DFT (PBE) predicts that ScCdInO4(11-20) surface [R3m] (5.2 Å film) has a mean distance to the nearest neighbour of 2.062 Å, a distance between the film's outermost nuclei of 3.878 Å and a shortest distance between two atoms of 1.900 Å.

DFT (PBE) gives YAlN2(11-20) surface [R3m] (5.1 Å film) a mean distance to the nearest neighbour of 1.958 Å, a distance between the film's outermost nuclei of 3.724 Å and a shortest distance between two atoms of 1.835 Å.